Calculated properties

A (100)-oriented surface of AgAl₂Cu₂ in P4/mbm, no. 127 (10.7 Å film) was studied in OFR2, where its WF equals 4.42 eV.
Within r2SCAN meta-GGA, a (10-10)-oriented surface of CoIrTa in P6₃/mmc, no. 194 (14.6 Å film) is found to have a WF of 3.78 eV.
A (100)-oriented surface of GeIn₄S₃ in Pmmn, no. 59 (8.3 Å film) was studied in DFT (PBEsol), where its WF equals 4.03 eV.
Within HSE06 hybrid DFT, a (10-11) film of LaZn2As2 (about 10 Å thick (on the ordered crystal's own axes), with Li for the outermost Zn) is found to have a WF of 2.63 eV.